Calculated properties

According to r2SCAN+rVV10, Co2Ta9S6 in P-62m has a mean atomic volume of 17.6 Å³/atom.
According to r2SCAN meta-GGA, GdRh in Pm-3m has a highest magnetic moment on any atom of 7.08 μ_B, a magnetization of 1.98 T, a spin polarization ratio at the Fermi energy (absolute value) of 1 % and a min(E_non-FM) − EFM of 11 meV per magnetic atom. When GdRh (phase not stated) is measured, the saturation moment per atom is 3.3 μB (4.2 K).